PBE predicts that Co2Al13Ge in Amm2, no. 38 has a formation energy of -0.01 eV/atom.
rev-vdW-DF2 predicts that B2NP in P3m1, no. 156 has a formation energy of 0.04 eV/atom.
r2SCAN gives Ba2PbWO6 in I4/m, no. 87 (remark: doubtful: it includes the strain energy of another functional's geometry) a formation energy of -2.58 eV/atom.
WC gives ordered Zr0.25Ti0.75O2 in C222, no. 21 (remark: doubtful: it includes the strain energy of another functional's geometry) a formation energy of -3.20 eV/atom.
PBE gives Cd3PAs in Cmme, no. 67 a formation energy of 0.10 eV/atom.
PBE predicts that ordered Ta0.25Nb0.75N in Pmm2, no. 25 has a formation energy of -1.11 eV/atom.
LDA gives HfGeO4 in Cmmm, no. 65 (remark: doubtful: it includes the strain energy of another functional's geometry) a formation energy of -2.84 eV/atom.
PET-OMat-S (machine-learned potential) predicts that Ni5AgSn2 in Amm2, no. 38 has a formation energy of -0.07 eV/atom.
PBEsol gives TiSi2C2Sn in P3m1, no. 156 a formation energy of 0.34 eV/atom.
LDA predicts that Pb2TiNbO6 in P4/mmm, no. 123 (remark: doubtful: it includes the strain energy of another functional's geometry) has a formation energy of -2.50 eV/atom.
PBE predicts that LiBiHf2O6 in P4/mmm, no. 123 has a formation energy of -2.52 eV/atom.
PBE gives Hf3Mo2Ga3 in P63/mcm, no. 193 (remark: doubtful: it includes the strain energy of another functional's geometry) a formation energy of -0.37 eV/atom.
PBEsol gives Ge3C in P3m1 a formation energy of 0.58 eV/atom.
MACE-MPA-0 (machine-learned potential) gives ordered Al0.5Ga0.5P0.5Sb0.5 in Pm, no. 6 a formation energy of -0.31 eV/atom.
optB88-vdW predicts that Pd3Cu3Sn2 in R-3m, no. 166 (remark: doubtful: it includes the strain energy of another functional's geometry) has a formation energy of -0.15 eV/atom.
PBEsol predicts that ordered Ga0.5In0.5P0.5Sb0.5 in R3m, no. 160 has a formation energy of -0.17 eV/atom.